Co5CuAl6(010) surface in Cmmm, 12.1 Å film by SevenNet-l3i5 (machine-learned potential) -> surface energy σ 1.7 J/m2
TaPt in Pmma, Fe substituting for Pt, 1 in 16 by DFT-HSE06 -> DOS near EF (about ±0.4 eV) 0.580 states/eV per atom
TaMo3Ir8Co4 in Cm by DFT-PBEsol -> E_f -0.3 eV/atom
Hf4Pt2NiPdGe4 in Cm by PET-OMat-S (machine-learned potential) -> V/N 19 Å³/atom
SnAs2Te4 in C2/m by BEEF-vdW -> V/N 31 Å³/atom
RuCo2Al in Fm-3m by DFT-PBEsol -> V/N 12 Å³/atom
SrLa4Ag5 in P4/mmm, (110) surface, 10.7 Å film by DFT-HSE06 -> calculated band gap 0.0 eV
K2PdO2 in Cmc21, neutral Pd vacancy, 30-atom cell by PBEsol+DMFT -> largest lasting magnetic moment of any d shell in the paramagnetic regime 0.025 μ_B, maximum equal-time d-shell moment 0.829 μ_B
PdPS(001) surface in P213, 5.8 Å film by PBEsol+DMFT -> largest lasting magnetic moment of any d shell in the paramagnetic regime 0.039 μ_B, maximum equal-time d-shell moment 0.886 μ_B, effective mass enhancement 1.031
Zr2CoNi(010) surface in P21/m, 4.0 Å film by DFT-HSE06 -> WF 3.9 eV
GaAl3As2Sb2 in P-4m2, neutral missing Ga atom, 32-atom cell by r²SCAN+D3(BJ)-ATM -> calculated widest band gap in the vicinity of the Fermi level 0.753 eV, calculated HOMO-LUMO gap 0.000 eV
CdAl2SnO6 in P-3m1, Bi substituting for Cd, 1 in 4 by PET-OMat-S (machine-learned potential) -> substitution energy -0.2 eV
NiRhF6 in R-3, neutral missing Rh atom, 32-atom cell by OFR2 -> total spin moment ms of the cell 9 μ_B, largest local spin magnetic moment μ_spin 1.746 μ_B
stannite Cu2HgSiTe4 in I-42m, Ir substituting for Hg, 1 in 5 by HLE17 -> calculated HOMO-LUMO gap 0.000 eV
4Ha-TaSe2, O incorporated on the Se sublattice (site 3 of 4), 12.5% O by r²SCAN+rVV10 -> DOS near EF (about ±0.4 eV) 0.627 states/eV per atom
SrYCuS3 in Cmcm, neutral missing Y atom, 36-atom cell, from the pure elements by DFT-r2SCAN -> E_form 8.4 eV
rock-salt CrN(001) surface in Fm-3m, 6.1 Å film by DFT (LDA) (remark: not the ground state) -> net magnetic moment μ 1.2 μB per atom
TiCoNi2Al2(010) surface in Cmmm, 18.6 Å film by vdW-DF2 (remark: doubtful: it includes the strain energy of another functional's geometry) -> surface energy σ 1.1 J/m2
Zr2Ge, (100) film, about 10 Å thick by HISS -> DOS near EF (about ±0.2 eV) 0.762 states/eV per atom
MnFeGa(110) surface in I4mm, 3.7 Å film by DFT-r2SCAN (remark: doubtful) -> WF 4.1 eV
cubic perovskite SrFeO3 in Pm-3m, Al substituting for Fe, 1 in 8 by DFT-r2SCAN (remark: doubtful) -> spin polarization ratio near the Fermi energy 17.97 %
LaZnAsN in P63mc by DFT-PBEsol -> DOS near EF (about ±0.2 eV) 0.954 states/eV per atom, Voigt–Reuss–Hill shear modulus 23.78 GPa, VRH-averaged elastic modulus E 64.48 GPa, elastic modulus C11 127.7 GPa, elastic modulus C12 93.94 GPa, elastic modulus C13 54.22 GPa
Cr5BSi3 in P63/mcm, Ti incorporated on the Cr sublattice (8-fold site), 1 in 20 by DFT-r2SCAN (remark: doubtful) -> substitution energy -0.3 eV
ZrGe in Cmcm, (010) surface, 15.1 Å film by r²SCAN+SOC -> calculated band gap 0.0 eV; vs observed: bulk ZrGe (Pnma): band gap 0 eV (metallic, no gap)